{"formula": "Ca4PAsBr2", "sg": "P2/m, No. 10", "xc": "vdW-DF", "theoretical widest band gap in the vicinity of the Fermi level [eV]": 1.673, "theoretical E_LUMO − E_HOMO [eV]": 1.673}
{"formula": "Co4PdNi2", "sg": "Cm, No. 8", "xc": "DFT (PBEsol)", "density of electronic states g(E) within roughly 0.4 eV on either side of the Fermi level [states/eV per atom]": 1.173, "spin polarization near EF [%]": -66.39, "max. atomic spin moment ms [Bohr magnetons]": 1.754}
{"formula": "FeCo5Ga6", "sg": "C2/m, No. 12", "case": "gallium-site silicon (next to 6 Co and 2 Fe), 1/12 substitution", "xc": "SCAN+rVV10", "density of electronic states g(E) within roughly 0.4 eV on either side of the Fermi level [states/eV per atom]": 0.456}
{"formula": "Mn2CuAs2O8", "sg": "P-1", "xc": "DFT (PBEsol)", "Debye temperature derived from elastic moduli [K]": 344.6}
{"formula": "La2W2O9", "sg": "P-1, No. 2", "case": "tungsten-site rhodium (6-fold site), 1/4 substitution", "xc": "DFT (PBEsol)", "substitutional energy [eV]": 8.04}
{"formula": "InGa3P3Sb", "sg": "Pm", "case": "neutral Ga-on-In antisite, 32-atom cell", "xc": "mTASK", "theoretical widest band gap in the vicinity of the Fermi level [eV]": 0.815, "theoretical E_LUMO − E_HOMO [eV]": 0.815}
{"formula": "V9W", "sg": "P21/m", "case": "(010) surface, 8.4 Å film", "xc": "hybrid DFT (HSE06)", "work function [eV]": 4.96}
{"formula": "ZnGePAs", "sg": "I212121, No. 24", "case": "phosphorus-site silicon, 1/8 substitution", "xc": "DFT (PBEsol)", "theoretical widest band gap in the vicinity of the Fermi level [eV]": 0.559, "theoretical E_LUMO − E_HOMO [eV]": 0.000}
{"formula": "SrLaY2Co", "sg": "P2/m", "case": "Sc substituting for La, 1 in 6", "xc": "r2SCAN+SOC", "density of electronic states g(E) within roughly 0.4 eV on either side of the Fermi level [states/eV per atom]": 1.085}
{"formula": "As4O2Se3S", "sg": "Cm", "xc": "DFT (LDA)", "electron effective mass m* [m₀]": 0.38}
{"formula": "Co3Pd", "sg": "P63/mmc, No. 194", "case": "(10-10) surface, film 8.9 angstroms in thickness", "xc": "hybrid DFT (HSE06)", "remark": "doubtful: the result may owe much to the strain of another method's geometry", "magnetization M [μ_B/atom]": 1.59}
{"formula": "LaYPo2", "sg": "P4/mmm, No. 123", "xc": "r2SCAN-L", "density of electronic states g(E) within roughly 0.4 eV on either side of the Fermi level [states/eV per atom]": 0.762}